Computed values

| Compound | Symmetry | System | Functional | Remark | Result |
|---|---|---|---|---|---|
| rhombohedral YOF | R-3m | yttrium-site ruthenium | HSE | less sure for a partly filled d or f shell; the host's gap may be too narrow | transition level above valence band (+3/+2) 0.99 eV; transition level below conduction band (+3/+2) 5.64 eV; transition level above valence band (+2/+1) 1.94 eV; transition level below conduction band (+2/+1) 4.68 eV; transition level above valence band (+1/0) 2.92 eV; transition level below conduction band (+1/0) 3.71 eV |
| elementary step CH2NH2* → CH2NH* + H* on the Si-terminated (011) surface of PtSi (axes b < a < c) | - | - | optB88-vdW//rev-vdW-DF2 | the same calculation in rev-vdW-DF2 missed its lab check | activation barrier from the adsorbed reactant 0.96 eV |
| NH3 adsorbed on Rh(111) precovered with 1.3 acac per nm² | - | 1.57 nm² cell, acac: acetylacetonate | r2SCAN+rVV10//rev-vdW-DF2 | the same calculation in rev-vdW-DF2 missed its lab check on clean surfaces; the slab's lower magnetic state isn't used; the clean surface's cell may differ in width | change in adsorption energy from the clean surface (positive if weaker) -0.17 eV |
| AlCl3 adsorbed on amorphous Al2O3 with 7.2 OH per nm² | - | coverage 0.90 per nm², intact | r2SCAN+rVV10 | not checked against measurements; one small patch, and a learned potential made the glass; counts from the monomer, though the vapour can be largely dimers; the surface is metastable, as it has a lower form; a bond of the surface opens | adsorption energy (negative if bound) -2.77 eV |